First-principles data

Mg2BrI3 [Pm], +3% uniaxial strain along [010] by HSE06+D3 (remark: without LO-TO splitting) -> top optical phonon 270 cm-1
RhKF6 [R-3] by PBEsol -> energy of formation -1.9 eV/atom
CaGeO3 perovskite [Pnma], -2.25% biaxial strain in the (100) plane by evGW0@PBEsol -> calculated smallest direct gap 4.946 eV
WLaBaNaO6 [F-43m] by PBEsol -> volume 16 Å³/atom
Ba4PoTe3 [Pm-3m], +2.4% biaxial strain in the (001) plane by PBEsol -> static permittivity 14
Zn3CaSeTeS2 [Pmm2] by r2SCAN -> mean electron mass 0.22 m_e
face-centered cubic gold, +1.5% uniaxial strain along [111] by optB86b-vdW -> resistivity times mean free path, ρλ (in the basal plane) 8.475 10⁻¹⁶ Ω m², resistivity times mean free path, ρλ (along c) 8.568 10⁻¹⁶ Ω m²
AgLaCs2I6 [P-3m1] by r2SCAN -> lattice constant a 8.570 Å, lattice constant c 7.239 Å, density 4.595 g/cm³, mean distance to the nearest neighbour 3.330 Å
CaGe3S4 [Pm], -2.4% biaxial strain in the (010) plane by r2SCAN+rVV10 -> energy relative to the unstrained cell 6.340 meV/atom, mean in-plane stress, positive in tension -2.132 GPa
Ga2In2AsP3 [P3m1] by r2SCAN -> lowest optical phonon at the zone centre (negative if imaginary) 44.06 cm⁻¹
MgCuAg2 [Pmm2] by HSE03 -> volume 17 Å³/atom
Au4Pt [I4/m] by MACE-MPA-0 (machine-learned potential) -> volume 17 Å³/atom
MgSrSe2 [R-3m], +0.5% biaxial strain in the (0001) plane by HSE06 -> calculated smallest direct gap 3.137 eV
VAu3SSe3 [R3m] by r2SCAN -> lowest optical phonon at the zone centre (negative if imaginary) 24.83 cm⁻¹
TlGeGaF6 [P3] by HSE06 -> calculated band gap 5.7 eV
La6As2SbBi2P [C2/m] by LAK -> calculated band gap 0.0 eV